DFT results

[DFT (r2SCAN)] Pd₅Sn (C2/m, #12): formation energy from the elements = -0.36 eV per atom
[DFT (r2SCAN)] Hf₂Ti₂CN₃ (R3m, #160), neutral hafnium antisite on the titanium site (HfTi) (next to 6 N), supercell of 32 atoms: mean outward relaxation of the nearest neighbours around the defect = 0.026 angstrom, largest atomic shift in the host crystal = 0.044 angstrom
[SevenNet-0 (machine-learned potential)] La₃CuGeS₇ (P6₃, #173), substitutional chlorine impurity at the sulfur site (ClS) (site 2 of 3), 1/14 substitution: substitution energy = -0.53 eV
[LDA+U] SrCuO₄ (P1̄, #2) (remark: doubtful): average electron effective mass = 1.75 mₑ
[DFT (r2SCAN)] Mo2BC (Cmcm), (100) surface, 7.7 Å film: surface energy σ = 3.22 J m-2
[DFT (LDA)] (112̄0) delafossite PdCoO₂ surface, 7.0 Å slab: mean density of states in a window of roughly ±0.2 eV centred on EF = 0.627 states/eV per atom, spin polarization P close to the Fermi level = -39.23 %, maximum site-projected spin moment = 1.460 μ_B
[DFT (LDA)] Ag₃AsS₄ (silver tetrathioarsenate) (I4̄2m, #121), (100) face, 14.1 Å slab: electron affinity = 5.03 eV
[vdW-DF-cx] Mg₂SiO₄ (dimagnesium silicate) (Cmc2₁, #36), substitutional gallium impurity at the magnesium site (GaMg) (6-fold site), 1/12 substitution: total spin moment per cell = 0.959 μ_B, maximum site-projected spin moment = 0.413 μ_B
[SevenNet-l3i5 (machine-learned potential)] Ba2LuScAu2Te6 (C2/m) (remark: doubtful: the cell and its end members may not have kept one structure): energy of mixing ΔE_mix (reference states: BaScAuTe₃ and BaLuAuTe₃, both in space group Cmcm) = -0.563 meV per atom
[DFT-PBEsol] La₂AuGe (Fm3̄m, #225): volume = 25.6 Å^3/atom
[DFT-PBEsol] BaIrZnIn (R3m, #160), neutral barium self-interstitial (Baᵢ), supercell of 32 atoms: mean density of states in a window of roughly ±0.4 eV centred on EF = 0.595 states/eV per atom
[DFT (r2SCAN)] TaMo₃ (Fm3̄m, #225): volume = 16.1 Å^3/atom
[HSE03] Ta₂TiNb₁₂ (I4/m, #87): mean density of states in a window of roughly ±0.4 eV centred on EF = 1.242 states/eV per atom, energy of mixing ΔE_mix (reference states: TiNb₄ and TaNb₄, both in space group I4/m) = 0.448 meV per atom
[hybrid DFT (HSE06)] TaRuCoGa (F4̄3m, #216) (remark: doubtful: it includes the strain energy of another functional's geometry): formation energy from the elements = -0.56 eV per atom
[hybrid DFT (HSE06)] MgLaRu₂Ge₂ (P4mm, #99), substitutional silver impurity at the ruthenium site (AgRu), 1/8 substitution: mean density of states in a window of roughly ±0.4 eV centred on EF = 0.353 states/eV per atom
[DFT-PBEsol] Ti₂InN MAX phase, substitutional chromium impurity at the titanium site (CrTi), 1/16 substitution: mean density of states in a window of roughly ±0.4 eV centred on EF = 0.553 states/eV per atom, spin polarization P close to the Fermi level = -0.31 %, total spin moment per cell = 1.132 μ_B, maximum site-projected spin moment = 1.203 μ_B
[PET-OMat-S (machine-learned potential)] Rh₄NiZnIn₂ (P4/mmm, #123), substitutional gold impurity at the zinc site (AuZn), 1/4 substitution: substitution energy = 1.22 eV
[hybrid DFT (HSE06)] InBi (indium monobismuthide) (P4/nmm, #129): mean density of states in a window of roughly ±0.4 eV centred on EF = 0.233 states/eV per atom
[hybrid DFT (HSE06)] Sc₂VRh₅B₂ (P4/mbm, #127), neutral rhodium antisite on the vanadium site (Rh_V), 40 atoms per supercell, pure elements as reference (remark: doubtful: it includes the strain energy of another functional's geometry): E_form = 1.91 eV
[hybrid DFT (HSE06)] Ta₃Nb₅C₄ (P3m1, #156), substitutional scandium impurity at the tantalum site (ScTa) (site 1 of 3), 1/12 substitution: mean density of states in a window of roughly ±0.4 eV centred on EF = 0.258 states/eV per atom
[DFT-PBEsol] Cu₂ZnBr₄ (I4̄2m, #121): formation energy from the elements = -0.63 eV per atom
[DFT (r2SCAN)] Cd₂Zn₅S₇ (R3m, #160): theoretical maximum bandgap in the neighbourhood of the Fermi energy = 1.964 eV, theoretical energy separation between the highest filled and lowest empty states = 1.964 eV
[hybrid DFT (HSE06)] GeF₂ (germanium(II) fluoride) (P2₁2₁2₁, #19), substitutional copper impurity at the germanium site (CuGe), 1/8 substitution: theoretical maximum bandgap in the neighbourhood of the Fermi energy = 2.700 eV, theoretical energy separation between the highest filled and lowest empty states = 2.466 eV, total spin moment per cell = 1 μ_B, maximum site-projected spin moment = 0.801 μ_B
[hybrid DFT (HSE06)] (010) Rb₂PdPtO₄ surface (Amm2, #38), 4.9 Å slab: work function Φ = 3.30 eV